At the PBE level, NaCrMoS4 [P2/m] (remark: doubtful) shows an average DOS within approximately ±0.2 eV of the Fermi level of 0.313 states/eV per atom, a spin polarization P close to the Fermi level of -48.04 % and a largest local magnetic moment (spin contribution) of 2.349 Bohr magnetons.

At the PBE level, TaNbC2 [P-6m2] ((10-10)-plane biaxial strain: +2.4%, cell clamped out of plane) shows an average DOS within approximately ±0.2 eV of the Fermi level of 0.222 states/eV per atom, a ΔE vs. the undeformed cell of 28.35 meV per atom and a mean in-plane normal stress in the tension-positive convention of 16.37 GPa.